DFT results

Within HSE06, Li2Ga2SiS6 [#9] (constrained to the Li2In2SiS6 lattice) is found to have a calculated Eg of 3.6 eV.
Hf4C2GeZn [#187] was studied in HSE06, where its average DOS within approximately ±0.2 eV of the Fermi level equals 0.297 states/eV per atom.
Pb3HgS4 [#215] was studied in r2SCAN-L, where its E_form equals -0.4 eV atom⁻¹.
Within HSE06, alpha-NiMoO4 [C2/m] is found to have a calculated Eg of 4.2 eV. Experiment gives NiMoO4 (C2/m) an optical gap of 2.81 eV (powder, UV-Vis diffuse reflectance).